hybrid DFT (HSE06) gives CaScSeS [R3m, No. 160] a calculated energy gap of 0.00 eV.
mTASK gives InGa7Te3Se5 [P3m1, No. 156] (-3% isotropic strain within the (0001) plane) a calculated energy gap of 0.76 eV.
rev-vdW-DF2 gives Cl [Cmce, No. 64] (+2.25% [100] uniaxial strain) a calculated energy gap of 2.11 eV.
HSE12 predicts that FeRh4ZnCd2 [P4/mmm, No. 123] (remark: not the ground state) has a calculated energy gap of 0.00 eV.
WC gives ScInAl2N4 [P4/mmm, No. 123] (with the lattice vectors of ScInGa2N4) a calculated energy gap of 1.32 eV.
hybrid DFT (HSE06) gives ZnSiO3 [Pmma, No. 51] a calculated energy gap of 4.60 eV.
TPSSh gives Cd2Hg2STe3 [P3m1, No. 156] a calculated energy gap of 0.22 eV.
hybrid DFT (HSE06) gives YScAlIn3Te6 [P1, No. 1] a calculated energy gap of 0.93 eV.
DFT (LDA) gives W3Se2Te4 [P-6m2] a calculated energy gap of 0.39 eV.
DFT (PBEsol) predicts that Cd2ZnSe2Te [I-4m2, No. 119] has a calculated energy gap of 0.48 eV.
WC gives NaAuF4 [P4/mmm, No. 123] a calculated energy gap of 0.00 eV.
HISS predicts that Co2Ag2Ir3 [Cm] (-0.8% biaxial strain in the (001) plane) has a calculated energy gap of 0.00 eV.